DFT results

Al2BGa2P5 [R3m, No. 160], R3m site ordering, fraction of unlike pairs = 14% by HSE06 → ΔE relative to the R3m ordered structure (43% unlike pairs) 1.123 meV per atom